compound  symmetry  case  theory  remark  isotropic ⁷³Ge hyperfine constant [MHz]  ⁷³Ge axial hyperfine parameter b (defined by A∥ = a + 2b) [MHz]
diamond-cubic Ge  -  complex formed by a germanium vacancy and substitutional antimony, at the measured lattice, charge 0, spin 1/2, about Cs symmetry, nucleus: Ge with 3 Ge at 2.47 Å, with the most spin  r2SCAN on HSE06 geometries  the isotropic part lacks core polarization  -158  -19.8
rutile GeO2  P4_2/mnm  complex formed by the oxygen vacancy and nitrogen on the oxygen site, charge 0, spin 1/2, about C2v symmetry, nucleus: Ge with 1 N at 1.80 Å and 4 O at 1.82 to 1.93 Å, 3.65 Å from the atom with the most spin, mean of 2 alike  HSE06  this charge is never the stable one; the isotropic part lacks core polarization  -65.3  -3.97
zinc-blende SiGe  -  sulfur on the silicon site, an ordered alloy, charge +1, spin 1/2, about Td symmetry, nucleus: Ge with 4 Si at 2.40 Å, 7.75 Å from the atom with the most spin, mean of 12 alike  r2SCAN on HSE06 geometries  the isotropic part lacks core polarization  -2.04  -0.11